{"formula": "Bi2 Sn1 Te4", "sg": "R-3m, No. 166", "xc": "r²SCAN and r²SCAN+rVV10", "ε_inf": 29.1, "lattice contribution to the static dielectric constant": 91.5, "optical refractive index": 5.40, "birefringence Δn": 0.976, "reflectance in the transparent region below the gap": 0.473, "high-frequency polarizability α_∞ [Å³ per formula unit]": 51.5}
{"formula": "O8 Sc1 V2 Y1", "sg": "I-4m2, No. 119", "xc": "DFT-r2SCAN", "ε_inf": 4.31, "lattice contribution to the static dielectric constant": 11.8, "optical refractive index": 2.08, "birefringence Δn": 0.202, "reflectance in the transparent region below the gap": 0.122, "high-frequency polarizability α_∞ [Å³ per formula unit]": 18.8}